First-principles data

crystal; symmetry; theory; net magnetization [μ_B/atom]
tetragonal AgF4Na; I4/mcm, tetragonal; r²SCAN; 0.0
cubic InPtTa; F-43m, cubic; r²SCAN; 0.0
orthorhombic Co2P; -; r²SCAN; 0.0
orthorhombic Cr3O8; Pnnm, orthorhombic; r²SCAN; 0.0
cubic CaPd6Th; Fm-3m, cubic; r²SCAN; 0.0
orthorhombic BrISe; Pna21, orthorhombic; r²SCAN+D4; 0.0
orthorhombic ordered NaLaSn0.5Ge0.5; Pmm2, orthorhombic; r²SCAN; 0.0
tetragonal Fe2Hf2In; P4/mbm, tetragonal; r²SCAN; 0.7
rhombohedral N2SnSr; R-3m, rhombohedral; GGA-PBE; 0.0
monoclinic In2Po2Se; Cc, monoclinic; r²SCAN+rVV10; 0.0
monoclinic O6SnTa2; C2/c, monoclinic; r²SCAN; 0.0
Th2OsI2; R-3m; r²SCAN+rVV10; 0.0